compound, symmetry, case, theory, result
Hf9Ta7N24, Pm, (110) surface, r2SCAN meta-GGA, surface energy γ 1.81 J/m^2
Cs2KNbF6, I4/mmm, -, r2SCAN meta-GGA, cell volume per atom 19.9 Å³/atom
zinc hydroxide, P2_12_12_1, -, an optimally tuned hybrid (PBE-based), tuned SR EXX fraction 35.9 %; spatial spread of the Wannier orbital on which the hybrid functional is tuned 0.83 Å²
chalcopyrite silver aluminum sulfide, I-42d, -, r2SCAN's harmonic phonons, "zero-point renormalization of the band gap at fixed lattice parameters (r2SCAN phonons) -135 meV; phonon-induced bandgap shift ΔEg at T = 300 K (r2SCAN phonons, no thermal expansion) -221 meV"